compound, case, functional, remark, result
clean Si0.25Ge0.75(001)-2×1, "band of the Si-Si stretch of SiH bonded to two Cl and Si (mixed with the motion of the slab's own bonds; symmetric Si-Cl stretch of Cl bonded to Si; one mode per cell) at the reacting site after the step SiH2Cl2(g) → SiHCl2* + H* (at the two atoms of one dimer (bare Si and bare Si)), 2.5 nm² cell", rev-vdW-DF2, the product may have lower forms, mean length of the stretching bonds 2.327 Å
a-Al2O3 with an OH site density of 7.2 sites/nm², "reaction MoCl5 → MoCl4* + Cl* at a full inhibitor layer of 1,2,4-triazole (bound by triazole + OH* → C2H2N3* + H2O; 2.7 per nm²), 1.11 nm² supercell, gas pressure 10 Pa", transition-state theory on rev-vdW-DF2//r²SCAN+rVV10, "not checked against measurements; from a constrained structure, not a true saddle; one patch of a glass that a learned potential made; the slab has a lower form; the top may be a constrained point on the way into the layer; with estimated vibrations", log10 of the rate constant of the reaction from the adsorbed state in s⁻¹ (400 °C) 3.3